DFT results

hexagonal Ta$_3$GeC$_2$ [No. 194] / DFT (r2SCAN) / lightness in the CIE L*a*b* color space 82 / CIELAB a* (+ red, − green) -1 / CIELAB b* 1 / C* value in CIELAB color space 1
orthorhombic FrGaP [No. 71] / hybrid DFT (HSE06) / computed minimum vertical gap between the valence and conduction bands 1.17 eV / computed band gap in the presence of spin-orbit coupling 0.25 eV / computed direct gap E$_g$,dir with spin-orbit coupling included 1.17 eV